Computed values

At the Boltzmann equation in r2SCAN level, Ba3Ca2Si2N6 (space group C2/c) shows a wave-like tunneling fraction of the lattice thermal conductivity at 300 K calculated with r2SCAN of 11.18 %, a κ_L,max/κ_L,min at 300 K (r2SCAN, BTE) of 1.21, a lattice thermal conductivity along the least conductive direction at 300 K (BTE, r2SCAN) of 2.40 W m-1 K-1, a r2SCAN average phonon linewidth-to-frequency ratio at 300 K of 1.7 % and a mean κ_lat at T = 300 K obtained by solving the phonon Boltzmann equation with r2SCAN force constants of 2.59 W m-1 K-1.
At the Boltzmann equation in r2SCAN level, BaTa8O14 (space group Pbam) shows a wave-like tunneling fraction of the lattice thermal conductivity at 300 K calculated with r2SCAN of 3.61 %, a κ_L,max/κ_L,min at 300 K (r2SCAN, BTE) of 1.62, a lattice thermal conductivity along the least conductive direction at 300 K (BTE, r2SCAN) of 7.18 W m-1 K-1, a r2SCAN average phonon linewidth-to-frequency ratio at 300 K of 1.0 % and a mean κ_lat at T = 300 K obtained by solving the phonon Boltzmann equation with r2SCAN force constants of 9.53 W m-1 K-1.
According to Boltzmann equation in r2SCAN, kesterite Ag2ZnSnTe4 has a wave-like tunneling fraction of the lattice thermal conductivity at 300 K calculated with r2SCAN of 4.71 %, a κ_L,max/κ_L,min at 300 K (r2SCAN, BTE) of 1.02, a lattice thermal conductivity along the least conductive direction at 300 K (BTE, r2SCAN) of 1.66 W m-1 K-1, a r2SCAN average phonon linewidth-to-frequency ratio at 300 K of 3.9 % and a mean κ_lat at T = 300 K obtained by solving the phonon Boltzmann equation with r2SCAN force constants of 1.69 W m-1 K-1.
According to Boltzmann equation in r2SCAN, MgBe2Se3 (space group Cc) has a wave-like tunneling fraction of the lattice thermal conductivity at 300 K calculated with r2SCAN of 0.98 %, a κ_L,max/κ_L,min at 300 K (r2SCAN, BTE) of 1.06, a lattice thermal conductivity along the least conductive direction at 300 K (BTE, r2SCAN) of 18.88 W m-1 K-1, a r2SCAN average phonon linewidth-to-frequency ratio at 300 K of 0.6 % and a mean κ_lat at T = 300 K obtained by solving the phonon Boltzmann equation with r2SCAN force constants of 19.37 W m-1 K-1.
At the Boltzmann equation in r2SCAN level, ScInO3 (space group P6_3cm) shows a wave-like tunneling fraction of the lattice thermal conductivity at 300 K calculated with r2SCAN of 24.97 %, a κ_L,max/κ_L,min at 300 K (r2SCAN, BTE) of 1.63, a lattice thermal conductivity along the least conductive direction at 300 K (BTE, r2SCAN) of 2.25 W m-1 K-1, a r2SCAN average phonon linewidth-to-frequency ratio at 300 K of 5.1 % and a mean κ_lat at T = 300 K obtained by solving the phonon Boltzmann equation with r2SCAN force constants of 2.72 W m-1 K-1.
At the Boltzmann equation in r2SCAN level, Ag2SnTe2Se (space group Cmc21) shows a wave-like tunneling fraction of the lattice thermal conductivity at 300 K calculated with r2SCAN of 13.49 %, a κ_L,max/κ_L,min at 300 K (r2SCAN, BTE) of 1.13, a lattice thermal conductivity along the least conductive direction at 300 K (BTE, r2SCAN) of 0.61 W m-1 K-1, a r2SCAN average phonon linewidth-to-frequency ratio at 300 K of 7.7 % and a mean κ_lat at T = 300 K obtained by solving the phonon Boltzmann equation with r2SCAN force constants of 0.64 W m-1 K-1.
According to Boltzmann equation in r2SCAN, BaMgO2 (space group P3_121) has a wave-like tunneling fraction of the lattice thermal conductivity at 300 K calculated with r2SCAN of 9.62 %, a κ_L,max/κ_L,min at 300 K (r2SCAN, BTE) of 1.05, a lattice thermal conductivity along the least conductive direction at 300 K (BTE, r2SCAN) of 4.19 W m-1 K-1, a r2SCAN average phonon linewidth-to-frequency ratio at 300 K of 2.3 % and a mean κ_lat at T = 300 K obtained by solving the phonon Boltzmann equation with r2SCAN force constants of 4.26 W m-1 K-1.
At the Boltzmann equation in r2SCAN level, Cu2MgSnS4 (space group I-42m) shows a wave-like tunneling fraction of the lattice thermal conductivity at 300 K calculated with r2SCAN of 2.47 %, a κ_L,max/κ_L,min at 300 K (r2SCAN, BTE) of 1.12, a lattice thermal conductivity along the least conductive direction at 300 K (BTE, r2SCAN) of 5.37 W m-1 K-1, a r2SCAN average phonon linewidth-to-frequency ratio at 300 K of 3.4 % and a mean κ_lat at T = 300 K obtained by solving the phonon Boltzmann equation with r2SCAN force constants of 5.80 W m-1 K-1.
According to Boltzmann equation in r2SCAN, Rb3AuGe4 (space group Pmmn) has a wave-like tunneling fraction of the lattice thermal conductivity at 300 K calculated with r2SCAN of 16.12 %, a κ_L,max/κ_L,min at 300 K (r2SCAN, BTE) of 2.35, a lattice thermal conductivity along the least conductive direction at 300 K (BTE, r2SCAN) of 0.36 W m-1 K-1, a r2SCAN average phonon linewidth-to-frequency ratio at 300 K of 5.9 % and a mean κ_lat at T = 300 K obtained by solving the phonon Boltzmann equation with r2SCAN force constants of 0.55 W m-1 K-1.
Experiment gives AgGaS2 (I-42d) a thermal conductivity of 1.4 W/(m K) (chalcopyrite). At the Boltzmann equation in r2SCAN level, chalcopyrite AgGaS2 (space group I-42d) shows a wave-like tunneling fraction of the lattice thermal conductivity at 300 K calculated with r2SCAN of 11.75 %, a κ_L,max/κ_L,min at 300 K (r2SCAN, BTE) of 1.14, a lattice thermal conductivity along the least conductive direction at 300 K (BTE, r2SCAN) of 0.94 W m-1 K-1, a r2SCAN average phonon linewidth-to-frequency ratio at 300 K of 3.6 % and a mean κ_lat at T = 300 K obtained by solving the phonon Boltzmann equation with r2SCAN force constants of 1.03 W m-1 K-1.
According to Boltzmann equation in r2SCAN, SrLaCuS3 (space group Pnma) has a wave-like tunneling fraction of the lattice thermal conductivity at 300 K calculated with r2SCAN of 9.88 %, a κ_L,max/κ_L,min at 300 K (r2SCAN, BTE) of 1.39, a lattice thermal conductivity along the least conductive direction at 300 K (BTE, r2SCAN) of 2.01 W m-1 K-1, a r2SCAN average phonon linewidth-to-frequency ratio at 300 K of 2.8 % and a mean κ_lat at T = 300 K obtained by solving the phonon Boltzmann equation with r2SCAN force constants of 2.32 W m-1 K-1.
At the Boltzmann equation in r2SCAN level, SrCa3O4 (space group Pm-3m) shows a wave-like tunneling fraction of the lattice thermal conductivity at 300 K calculated with r2SCAN of 3.28 %, a κ_L,max/κ_L,min at 300 K (r2SCAN, BTE) of 1.00, a lattice thermal conductivity along the least conductive direction at 300 K (BTE, r2SCAN) of 10.97 W m-1 K-1, a r2SCAN average phonon linewidth-to-frequency ratio at 300 K of 2.9 % and a mean κ_lat at T = 300 K obtained by solving the phonon Boltzmann equation with r2SCAN force constants of 10.97 W m-1 K-1.
Experimentally, Mg2Si (Fm-3m) has a thermal conductivity of 7.9 W/(m K) (antifluorite, lattice part). According to Boltzmann equation in r2SCAN, Mg2Si (space group Fm-3m) has a wave-like tunneling fraction of the lattice thermal conductivity at 300 K calculated with r2SCAN of 1.04 %, a κ_L,max/κ_L,min at 300 K (r2SCAN, BTE) of 1.00, a lattice thermal conductivity along the least conductive direction at 300 K (BTE, r2SCAN) of 12.44 W m-1 K-1, a r2SCAN average phonon linewidth-to-frequency ratio at 300 K of 1.4 % and a mean κ_lat at T = 300 K obtained by solving the phonon Boltzmann equation with r2SCAN force constants of 12.44 W m-1 K-1.
According to Boltzmann equation in r2SCAN, Cu4TeS3 (space group Pmn21) has a wave-like tunneling fraction of the lattice thermal conductivity at 300 K calculated with r2SCAN of 3.30 % and a r2SCAN average phonon linewidth-to-frequency ratio at 300 K of 1.9 %.
Experiment gives CaMgSi2O6 (C2/c) a thermal conductivity of 4.3 W/(m K) (diopside, polycrystal, 298 K). According to Boltzmann equation in r2SCAN, diopside (CaMgSi2O6) (space group C2/c) has a wave-like tunneling fraction of the lattice thermal conductivity at 300 K calculated with r2SCAN of 7.20 %, a κ_L,max/κ_L,min at 300 K (r2SCAN, BTE) of 1.82, a lattice thermal conductivity along the least conductive direction at 300 K (BTE, r2SCAN) of 5.81 W m-1 K-1, a r2SCAN average phonon linewidth-to-frequency ratio at 300 K of 1.3 % and a mean κ_lat at T = 300 K obtained by solving the phonon Boltzmann equation with r2SCAN force constants of 7.74 W m-1 K-1.
According to Boltzmann equation in r2SCAN, Cu2Ga2Te3Se (space group C2) has a wave-like tunneling fraction of the lattice thermal conductivity at 300 K calculated with r2SCAN of 0.92 %, a κ_L,max/κ_L,min at 300 K (r2SCAN, BTE) of 1.08, a lattice thermal conductivity along the least conductive direction at 300 K (BTE, r2SCAN) of 8.73 W m-1 K-1, a r2SCAN average phonon linewidth-to-frequency ratio at 300 K of 1.3 % and a mean κ_lat at T = 300 K obtained by solving the phonon Boltzmann equation with r2SCAN force constants of 8.98 W m-1 K-1.